Simulation summary

r²SCAN run on ordered In0.25Al0.75As (P-43m, #215), Pd atom occupying an In lattice site, chemically ordered alloy finished: net atomic charge of Pd from Bader analysis, defect charge state +2 = -0.04 e, net atomic charge of Pd from Bader analysis, defect charge state -2 = -0.17 e, net atomic charge of Pd from Bader analysis, defect charge state -3 = -0.31 e